formula; symmetry; system; theory; result
GaAlB2N4; Amm2; -1.5% biaxial strain in the (001) plane; r²SCAN; "maximum first-shell bond length around gallium 1.883 angstrom; relative change in the (001) interplanar spacing 0.976 %"
In2Ga2Se3Te; Cm; (100) biaxial strain, ε = +1%; r2SCAN+D3(BJ); "maximum first-shell bond length around gallium 2.660 angstrom; relative change in the (100) interplanar spacing -0.714 %"